compound & symmetry & theory & remark & E$_{f}$ [eV atom⁻¹] \\
\hline
AgIn & R-3m & PBEsol+D3(BJ) & doubtful: it includes the strain energy of another functional's geometry & 0.04 \\